Calculated properties

crystal & space group & system & functional & remark & phonon thermal conductivity at 300 K with mean free paths limited to 20 nm by boundary scattering [W/(m·K)] & phonon thermal conductivity at 300 K with mean free paths limited to 100 nm by boundary scattering [W/(m·K)] & phonon thermal conductivity at 300 K with mean free paths limited to 1000 nm by boundary scattering [W/(m·K)] \\
\hline
4H-SiC & P63mc & interstitial P, 4H polytype, charge +1, no free-carrier scattering, 1e20 defects/cm³, averaged over directions & HSE06 (partly with r2SCAN force constants) + T-matrix and Boltzmann transport & the same calculation in r2SCAN missed its lab check on dopants that give free carriers; the defect's scattering is probably a little low; from a small supercell, whose images affect the defect strongly & 22.6 & 43.5 & 72.5 \\